DFT results

DFT-LDA run on NbMoS4 [C2/m] (remark: doubtful) finished: density of electronic states g(E) within roughly 0.4 eV on either side of the Fermi level = 0.450 states/eV per atom
DFT (PBE) run on ordered Zr0.5Ti0.5N(100) slab [Pmmn], film 9.3 angstroms in thickness finished: E_vac − EF = 3.53 eV
DFT-LDA run on TaMoAs2I2 [Cm], 2D form, 2-layer stack finished: theoretical electronic band gap = 0.00 eV
SevenNet-l3i5 (machine-learned potential) run on ReSnS2Te2 [Imm2] finished: GH = 7.79 GPa, isotropic Young's modulus in the Voigt–Reuss–Hill (VRH) scheme = 20.17 GPa, Voigt-Reuss-Hill Poisson ratio ν_VRH = 0.294
MACE-MPA-0 (machine-learned potential) run on hafnium silicon selenide [P4/nmm], C atom occupying a Se lattice site (CSe), biaxial ε∥ = -1% on (001), doping level 1/16 finished: energy of substitution = 3.10 eV
DFT (PBEsol) run on Li2CaSiO4 [I-42m], (100) surface, 5.0 Å film finished: IP = 6.64 eV
HSE06@PBE run on K2AgAs [Cmcm], Sn substituting for As, 25% Sn (remark: doubtful) finished: theoretical largest eigenvalue gap in the neighborhood of the Fermi level = 0.633 eV
DFT (PBEsol) run on ferruccite (NaBF4) [Cmcm], neutral F vacancy (site 1 of 2), 36-atom cell finished: cell spin magnetic moment = 1 Bohr magnetons, maximum local spin moment = 0.130 Bohr magnetons
DFT (r2SCAN) run on m-hafnium oxide(001) slab, film 7.9 angstroms in thickness (remark: doubtful: it includes the strain energy of another functional's geometry) finished: surface energy = 1.58 J m-2
DFT (PBE) run on RuAl2(110) slab [I4/mmm], film 13.3 angstroms in thickness finished: E_vac − EF = 4.24 eV
WC run on PtNiSi2 [P4mm], (110) surface, 9.2 Å film (remark: doubtful: it includes the strain energy of another functional's geometry) finished: surface energy = 1.03 J m-2
DFT (PBEsol) run on ordered In0.4Al0.6P0.8As0.2(100) slab [Imm2], film 4.0 angstroms in thickness finished: IP = 5.74 eV
DFT (PBE) run on cubic cadmium selenide [F-43m] finished: theoretical electronic band gap = 0.62 eV; vs observed: band gap 1.7 eV (zincblende, 300 K)
DFT (PBEsol) run on B1 magnesium sulfide(001) slab, film 12.9 angstroms in thickness finished: IP = 5.50 eV
DFT (PBEsol) run on HfTi3O8 [Immm], V substituting for Ti (site 1 of 2), 1 in 9 (remark: doubtful: the run may have ended in a false, metastable or unconverged electronic or spin state) finished: theoretical largest eigenvalue gap in the neighborhood of the Fermi level = 1.414 eV, theoretical ε(lowest unoccupied) − ε(highest occupied) = 0.110 eV
r2SCAN+rVV10 run on W2SSeTe2 [P3m1], P substituting for S, 1 in 4 (remark: doubtful: the moment doesn't fit the electron count, so bands are partly filled on this k-mesh) finished: cell spin magnetic moment = 0.558 Bohr magnetons, maximum local spin moment = 0.082 Bohr magnetons
DFT (r2SCAN) run on NbW4 [I4/mmm] finished: a-axis lattice constant = 3.192 Å, c-axis lattice parameter = 16.02 Å, mass per unit volume = 16.85 g cm⁻³, average nearest-neighbour interatomic distance = 2.751 Å, minimum atomic pair distance r_min = 2.740 Å
PET-OMat-S (machine-learned potential) run on NaCl-type scandium antimonide(001) slab, film 11.8 angstroms in thickness finished: surface energy = 0.51 J m-2
DFT (PBE) run on CuPt-ordered In0.5Ga0.5As(11-20) slab, film 8.4 angstroms in thickness finished: IP = 4.95 eV
DFT (PBE) run on ordered Ge0.125Si0.875 [P-43m], Ga atom occupying a Ge lattice site (GaGe), with 12.5% gallium finished: a-axis lattice constant = 5.502 Å, average distance from the impurity site to the 4 nearest atoms = 2.399 Å, ΔV_atom/V_atom = 0.036 %
DFT (PBEsol) run on Sn2PtS3Se3, neutral vacancy on the Se sublattice (VSe) (site 1 of 3) in a sheet, 27-atom cell, μi = μi(pure element) (remark: doubtful: it includes the strain energy of another functional's geometry) finished: formation energy = 1.81 eV
DFT (PBE) run on WPt3(100) slab [I4/mmm], film 7.8 angstroms in thickness finished: surface energy = 2.21 J m-2
hybrid DFT (HSE06) run on molybdenum ditelluride, 2D form finished: EA = 3.50 eV
DFT (PBE) run on Pt2Si3(0001) slab [P6_3/mmc], film 6.1 angstroms in thickness finished: average nearest-neighbour interatomic distance = 2.423 Å, distance between the top and bottom atomic planes of the slab = 4.036 Å, minimum atomic pair distance r_min = 2.364 Å